DFT results

At the PBEsol level, the (001) surface plane of Mg4CuGa (C2/c, No. 15) (4.8 Å film) shows a surface energy of 0.9 J/m2.